DFT results

harmonic transition-state theory on rev-vdW-DF2 predicts that the reaction Mo((CH3)3CN)2(N(CH3)2)2* → Mo((CH3)3CN)(N(CH3)2)2* + (CH3)3CN* on Mo(110) precovered with 2.3 (CH3)3CN per nm² (surface cell area 1.75 nm²) (remark: this method missed its lab check on clean surfaces' barriers; may be too fast, as any rise to the separated fragments isn't counted) has a log10 of the forward rate constant in s⁻¹ (200 °C) of 3.3, a log10 of the forward rate constant in s⁻¹ (300 °C) of 4.9, a log10 of the forward rate constant in s⁻¹ (400 °C) of 6.0 and a log10 of the reaction probability per collision from the gas (300 °C, if the layer doesn't block it) of -5.2. r2SCAN predicts that a Ga atom (with a share of the trapped electrons; neighbours O at 1.84, 1.93 and 1.95 Å; nearest metal Zn at 2.34 Å; 1.53 Å from the defect) at an O vacancy (charge 0; the missing O was bonded to 1 Ga and 2 Zn; nearest metals Ga at 1.5 Å, Zn at 1.6 Å, Zn at 2.6 Å, Ga at 2.9 Å and Zn at 3.7 Å) in amorphous In-Ga-Zn oxide (In:Ga:Zn = 1:3:6) (remark: such values missed their lab check; a learned potential made the glass; includes a lasting rearrangement of the glass) has a quadrupole coupling C_Q of ⁷¹Ga of -31.1 MHz and a field-gradient asymmetry η of 0.21. r2SCAN+rVV10 predicts that the reaction N-H* + MoO2Cl2 → N-MoO2Cl* + HCl at a full inhibitor layer of benzotriazole (bound by benzotriazole + NH2* → C6H4N3* + NH3; 3.4 per nm²), less one molecule per cell, on amorphous Si3N4 with surface densities of 4.3 NH2 and 4.3 NH per nm² (1.16 nm² supercell) (remark: not checked against measurements; its edge-sharing tetrahedra may be unusually reactive; one patch of a glass that a learned potential made; the slab has a lower form) has a transition-state energy (relative to the separated reactants) of 0.40 eV, an activation barrier (from the adsorbed state) of 1.61 eV, a reaction energy (from the separated reactants to the adsorbed products) of 0.20 eV and a reaction energy (from the separated reactants to the separated products) of 0.03 eV. rev-vdW-DF2 on r2SCAN+rVV10 geometries gives the reaction B-C + HF → B-F + H-C of one molecule with one B-C bond in amorphous SiBCN containing 8 atomic percent hydrogen (modeled as Si28B24N54C8H10) (lowest value found among bonds of this type) (remark: barely checked against measurements; the glass is a bond-switching model; this glass's gap and easiest reactions may be those of defects; probably about 0.2 eV too low, to judge by coupled cluster on molecules; the molecule may have easier ways to react) a transition-state energy (relative to the free gas and the empty glass) of 0.12 eV. HSE06 (partly with r2SCAN force constants) + T-matrix and Boltzmann transport predicts that an iron interstitial defect (Fe(i)) in cubic diamond (C) (1 × 10²⁰ cm⁻³ defects in the -1 charge state, 1 unpaired electron each, excluding scattering by free carriers) (remark: the same calculation in r2SCAN missed its lab check on dopants that give free carriers; leaves out scattering by the defect's spin or reorientation; rough, as its spin state depends on the k-points) has a reduction of the lattice thermal conductivity at 300 K of 88 % and an added thermal resistivity at 300 K of 2.9 m K/kW. ωB97M-V//ωB97X-D3(BJ) gives the reaction CF3CF2CH3(g) → CH3CF2CF2(g) + F(g) (parent molecule: 1,1,1,2,2-pentafluoropropane) (remark: not checked against measurements) a bond dissociation energy at 0 K of 5.42 eV. RPBE//rev-vdW-DF2 gives the elementary step *CH2NH → *CHNH + *H on the Ni/Si-terminated (010) facet of NiSi in the cell setting with b < a < c an activation barrier from the adsorbed reactant of 1.08 eV and an energy of the transition state relative to the gas-phase reactant of -0.62 eV. r2SCAN predicts that diffusion of the interstitial H in bulk Al3Sc (remark: this method missed its lab check) has a migration barrier of 0.16 eV. r2SCAN ΔSCF on r2SCAN+rVV10 geometries gives an N atom (in C6H6N; bonded to H and C, and to Ru of the surface) of the adsorbed product of the step aniline → NHPh* + H* (aniline dissociates at a bond to H) on bare Ru(0001) (coverage 0.99 per nm²) (remark: its lab check passed, but had no case like this; the product may have lower forms) a core-level N 1s binding energy (from the Fermi level, calibrated to one measured line) of 397.45 eV. LAK + Boltzmann transport with a constant mean free path gives Li2AuGe (F-43m, No. 216) (r²SCAN geometry) (remark: the same calculation in r2SCAN missed its lab check) an apparent carrier density from the size of the mean Hall coefficient at 295 K of 3.09 ×10²² cm⁻³ and a Hall mobility at 295 K per nm of mean free path of 1.84 cm²/(V s). r2SCAN + dilute-defect thermodynamics predicts that Al2Ti (Cmmm, No. 65) (0.2 atomic percent excess titanium, in the setting with a shorter than b) (remark: this method missed its lab check on diffusion in compounds; a lower path may exist; may not be converged with the cell's size; uses lower magnetic states in which it wasn't relaxed) has an effective activation energy at 300 °C of diffusion by the Ti interstitial, formation plus migration (along c) of 4.86 eV. r2SCAN+rVV10//rev-vdW-DF2 gives NH3 adsorbed on a (111) iridium surface already carrying 1.9 acetylacetonate groups per square nanometer (1.61 nm² cell, acac: acetylacetonate) (remark: the same calculation in rev-vdW-DF2 missed its lab check on clean surfaces; the clean surface's cell may differ in width) a change in adsorption energy from the clean surface (positive if weaker) of -0.13 eV. transition-state theory on optB88-vdW//r2SCAN+rVV10 (no better than guessing on published processes) predicts that the initial uptake of W(CO)6 after the inhibitor (dimethylamino)trimethylsilane (100 Pa; a full layer wherever it stays) on bare TiN(100) versus amorphous Al2O3 with 7.2 OH per nm² (precursor at 10 Pa) (remark: r2SCAN+rVV10 missed its lab check on sticking probabilities; first steps on ideal surfaces, not a film's selectivity; one patch of a glass that a learned potential made; the limits are for a further step that takes 1 s or no time; the slab has a lower form; this approach missed its lab check on selectivity) has a lower limit of log10 of the uptake rate on TiN(100) over that on Al2O3 (150 °C) of 28.5 and a upper limit of log10 of the uptake rate on TiN(100) over that on Al2O3 (150 °C) of 31.0. B2GP-PLYP-D3(BJ)//ωB97X-D3(BJ) predicts that the gas-phase dissociative electron attachment e⁻ + MoO2Cl2(OH2) → MoO2Cl(OH2)⁻ (as loosely held pieces) + Cl (remark: not checked against measurements; a ground state's spin is unsure) has a thermochemical threshold energy at 0 K of 1.98 eV. PBE0-D3(BJ)//ωB97X-D3(BJ) gives the gas-phase reaction Si(OCH3)3(CH2CH2CH3) + Si(OH)(OSiH3)3 → Si(OCH3)2(CH2CH2CH3)(OSi(OSiH3)3) + CH3OH (second reactant: a molecular model of a lone silanol; surface modeled: silica) (remark: not checked against measurements) an activation enthalpy at 298 K (from separated reactants, singlet path) of 48.5 kJ/mol. rev-vdW-DF2 predicts that Al(N(CH3)2) adsorbed on Al-terminated Al3Ta(110) has a shortest bond from adsorbate Al to surface Al of 2.49 Å, a shortest bond from adsorbate Al to surface Ta of 2.62 Å, a shortest bond from adsorbate N to surface Al of 2.11 Å, a Al-N bond length within the adsorbate of 1.96 Å and a C-N bond length within the adsorbate of 1.48 Å. r2SCAN gives CaHg2 (P6/mmm) (r2SCAN structure) a mean Fermi velocity of 8.85 ×10⁵ m/s. DD-r2SCAN + one-dimensional multiphonon theory with HSE06 coupling gives chromium on the gallium site (Cr(Ga)) in β-Ga2O3 (6-coordinate Ga site, mean Ga–O bond length 2.00 Å, spin-only moments 1 μB (charge +2) and 2 μB (charge +1), charge +2 in a higher-lying local minimum) (remark: may be a broken-symmetry spin state; the carrier changes its orbital on the way; the host also self-traps holes; from an extrapolated curve; the repulsion is overstated; such values missed their lab check badly, and real capture can be far faster) a direct multiphonon capture cross-section at 300 K (hole capture at charge +1) of 1.1e-19 cm². r2SCAN + T-matrix and Boltzmann transport gives Gd on Mg's site in MgO (Fm-3m) (charge +1, no free-carrier scattering, 1e20 defects/cm³) (remark: this method missed its lab check on dopants that give free carriers) a mean phonon-defect scattering rate from the mass change alone (2 THz) of 5.5 ns⁻¹, a mean phonon-defect scattering rate from the mass change alone (3 THz) of 140 ns⁻¹, a mean phonon-defect scattering rate from the mass change alone (4 THz) of 360 ns⁻¹, a mean phonon-defect scattering rate from the mass change alone (6 THz) of 53 ns⁻¹, a mean phonon-defect scattering rate from the mass change alone (8 THz) of 28 ns⁻¹ and a mean phonon-defect scattering rate from the mass change alone (12 THz) of 21 ns⁻¹. HSE06 ΔSCF on r2SCAN geometries predicts that a metal with a share of the trapped electrons at interstitial H (charge -1; with two electrons trapped on metals) in low-density a-InGaZnO4 (ρ = 5.24 g/cm³) (remark: not checked against measurements; a learned potential made the glass; some sites may ionize in a larger cell; some sites aren't minima in HSE06; most sites include a lasting rearrangement of the glass; most sites are probably less stable than at charge +1) has a scatter (1σ) of the core-level In 3d binding-energy shift (over 35 sites where that is In) of 0.44 eV. r2SCAN on r2SCAN+rVV10 geometries predicts that reacted H2O (split into OH (on Hf) and H (on O)) on clean (001)-oriented monoclinic HfO2 surface (coverage = 0.95/nm2) (remark: the surface is metastable, as it has a lower form; other products may be lower) has a shift of the vacuum level by the adsorbate (relative to the adsorbate-free surface) of -0.36 eV. r2SCAN+rVV10 gives 3-atom Sb cluster on H-passivated Si(111) with one H per surface Si atom (before reaction with the surface) (remark: this method missed its lab check; rests on an intact structure that is metastable against reacting with the surface) an energy of the heaped or upright form less the flat-lying form of 0.04 eV. r2SCAN+rVV10//rev-vdW-DF2 predicts that atomic Cu adsorbed on Al-terminated θ-CuAl2(001) precovered with 21.9 Cu per nm² (1.46 nm² cell) (remark: the same calculation in rev-vdW-DF2 missed its lab check on clean surfaces; the surface itself rearranges; the layer rearranges into a lower form than its reference; the layer has a lower arrangement that the search missed; the layer is metastable) has a formation energy (against Cu(s)) of 0.70 eV and a change in adsorption energy from the clean surface (positive if weaker) of 0.30 eV. r2SCAN predicts that the asymmetric 44.4° grain boundary (1 -11 5)/(-1 -1 1) (Σ21) in fcc Cu has an excess volume per area of 0.23 Å and a shortest Cu-Cu distance of 2.31 Å.